Calculated properties

| Compound | Space group | Theory | Remark | Result | experiment |
|---|---|---|---|---|---|
| FeInF6 | R-3 | r2SCAN+U and HSE06 | - | high-frequency relative permittivity 2.33; ionic dielectric constant 4.47; index of refraction (n) 1.53; birefringence Δn 0.019; sub-gap reflectivity R 0.043; electronic polarisability 7.97 Å³ per formula unit | - |
| CaZn$_2$P$_2$ (calcium zinc phosphide) | P$\bar{3}$m1 | DFT (r2SCAN) | - | high-frequency relative permittivity 9.65; ionic dielectric constant 7.85; index of refraction (n) 3.11; birefringence Δn 0.067; sub-gap reflectivity R 0.263; electronic polarisability 16.8 Å³ per formula unit | - |
| Ba$_2$Bi$_2$O$_5$ (barium bismuth oxide) | P2$_1$/c | hybrid DFT (HSE06) | - | high-frequency relative permittivity 4.53; index of refraction (n) 2.13; birefringence Δn 0.174; sub-gap reflectivity R 0.130; electronic polarisability 21.9 Å³ per formula unit | - |
| MgNi$_2$O$_4$ (magnesium nickel oxide) | I4$_1$/a | PBEsol+U | - | high-frequency relative permittivity 10.5; ionic dielectric constant 3.59; index of refraction (n) 3.23; birefringence Δn 0.168; sub-gap reflectivity R 0.278; electronic polarisability 12.7 Å³ per formula unit | - |
| MgZnPdF6 | P-31c | r2SCAN and HSE06 | - | high-frequency relative permittivity 2.45; ionic dielectric constant 3.51; index of refraction (n) 1.56; birefringence Δn 0.008; sub-gap reflectivity R 0.048; electronic polarisability 8.38 Å³ per formula unit | - |
| O$_4$Rb$_2$Se | Pnma | DFT (r2SCAN) | - | high-frequency relative permittivity 2.44; ionic dielectric constant 4.25; index of refraction (n) 1.56; birefringence Δn 0.010; sub-gap reflectivity R 0.048; electronic polarisability 10.3 Å³ per formula unit | refractive index 1.5515 (orthorhombic, single crystal, at 589 nm, least principal value) |
| La2MnVO6 | P21/c | r2SCAN+U and HSE06 | - | high-frequency relative permittivity 5.38; ionic dielectric constant 27.6; index of refraction (n) 2.32; birefringence Δn 0.074; sub-gap reflectivity R 0.158; electronic polarisability 17.7 Å³ per formula unit | - |
| LuBiO$_3$ (lutetium bismuth oxide) | Pnma | hybrid DFT (HSE06) | - | high-frequency relative permittivity 5.01; index of refraction (n) 2.24; birefringence Δn 0.066; sub-gap reflectivity R 0.146; electronic polarisability 9.84 Å³ per formula unit | - |
| In$_2$IrO$_6$ (indium iridium oxide) | P4$_2$/mnm | hybrid DFT (HSE06) | - | high-frequency relative permittivity 6.51; index of refraction (n) 2.55; birefringence Δn 0.017; sub-gap reflectivity R 0.191; electronic polarisability 17.1 Å³ per formula unit | - |
| SrZnF$_6$ (strontium zinc fluoride) | P$\bar{1}$ | r2SCAN and HSE06 | - | high-frequency relative permittivity 3.07; ionic dielectric constant 8.85; index of refraction (n) 1.75; birefringence Δn 0.714; sub-gap reflectivity R 0.075; electronic polarisability 10.2 Å³ per formula unit | - |
| Ag$_5$InF$_8$ (silver indium fluoride) | C2/m | DFT (r2SCAN) | has imaginary modes | high-frequency relative permittivity 3.12; index of refraction (n) 1.77; birefringence Δn 0.037; sub-gap reflectivity R 0.077; electronic polarisability 21.6 Å³ per formula unit; maximum polar-mode LO frequency ω$_{LO}$ 458 cm^-1 | - |
| LaMgNbO$_6$Sr | I$\bar{4}$ | DFT (r2SCAN) | has imaginary modes | high-frequency relative permittivity 4.40; index of refraction (n) 2.10; birefringence Δn 0.043; sub-gap reflectivity R 0.125; electronic polarisability 16.0 Å³ per formula unit; maximum polar-mode LO frequency ω$_{LO}$ 737 cm^-1 | - |
| Cd$_4$ZnO$_5$ (cadmium zinc oxide) | I4 | DFT (r2SCAN) | - | high-frequency relative permittivity 5.69; ionic dielectric constant 16.6; index of refraction (n) 2.39; birefringence Δn 0.005; sub-gap reflectivity R 0.167; electronic polarisability 18.1 Å³ per formula unit | - |
| double perovskite InO$_6$ReSr$_2$ | - | PBEsol+U | - | high-frequency relative permittivity 6.65; ionic dielectric constant 15.2; index of refraction (n) 2.58; birefringence Δn 0.207; sub-gap reflectivity R 0.195; electronic polarisability 20.4 Å³ per formula unit | - |
| O$_8$Se$_2$SrTl$_2$ | R$\bar{3}$m | hybrid DFT (HSE06) | - | high-frequency relative permittivity 3.37; index of refraction (n) 1.84; birefringence Δn 0.031; sub-gap reflectivity R 0.087; electronic polarisability 22.4 Å³ per formula unit | - |
| Mg2Mo3O8 | P63mc | hybrid DFT (HSE06) | - | high-frequency relative permittivity 5.19; index of refraction (n) 2.28; birefringence Δn 0.589; sub-gap reflectivity R 0.152; electronic polarisability 19.8 Å³ per formula unit | - |
| MgPd3O6 | Cmmm | hybrid DFT (HSE06) | - | high-frequency relative permittivity 9.06; index of refraction (n) 3.01; birefringence Δn 0.447; sub-gap reflectivity R 0.251; electronic polarisability 19.1 Å³ per formula unit | - |
| BiIn$_2$S$_4$ (bismuth indium sulfide) | P4/nnc | r2SCAN and r2SCAN+rVV10 | - | high-frequency relative permittivity 6.52; ionic dielectric constant 8.38; index of refraction (n) 2.55; birefringence Δn 0.011; sub-gap reflectivity R 0.191; electronic polarisability 29.2 Å³ per formula unit | - |
| K$_2$CaZr(C$_2$O$_4$)$_4$·8H$_2$O | I$\bar{4}$ | r2SCAN and r2SCAN+rVV10 | - | high-frequency relative permittivity 2.40; ionic dielectric constant 2.74; index of refraction (n) 1.55; birefringence Δn 0.001; sub-gap reflectivity R 0.047; electronic polarisability 42.0 Å³ per formula unit | - |
| CuNbO$_3$ (copper niobium oxide) | C2/m | DFT (r2SCAN) | - | high-frequency relative permittivity 5.78; ionic dielectric constant 12.5; index of refraction (n) 2.40; birefringence Δn 0.302; sub-gap reflectivity R 0.170; electronic polarisability 10.1 Å³ per formula unit | - |
| ZrMoO$_4$ (zirconium molybdenum oxide) | I4$_1$/amd | hybrid DFT (HSE06) | - | high-frequency relative permittivity 5.80; index of refraction (n) 2.41; birefringence Δn 0.026; sub-gap reflectivity R 0.171; electronic polarisability 9.28 Å³ per formula unit | - |
| B$_2$CaO$_8$Si$_2$ | P$\bar{1}$ | DFT (r2SCAN) | - | high-frequency relative permittivity 3.19; ionic dielectric constant 12.7; index of refraction (n) 1.79; birefringence Δn 0.014; sub-gap reflectivity R 0.080; electronic polarisability 10.9 Å³ per formula unit | B2CaO8Si2 (danburite): refractive index 1.63 (at 589 nm, single value); B2CaO8Si2 (danburite, Pnma): size of the birefringence 0.006 (single crystal, at 589 nm, approximate, yellow natural gem) |
| AsBiGa$_2$O$_6$ | C2/c | hybrid DFT (HSE06) | - | high-frequency relative permittivity 3.99; index of refraction (n) 2.00; birefringence Δn 0.164; sub-gap reflectivity R 0.111; electronic polarisability 16.7 Å³ per formula unit | - |
| As$_2$Ba$_2$Mn$_2$O | C2/m | hybrid DFT (HSE06) | - | high-frequency relative permittivity 7.77; index of refraction (n) 2.79; birefringence Δn 0.136; sub-gap reflectivity R 0.223; electronic polarisability 26.8 Å³ per formula unit | - |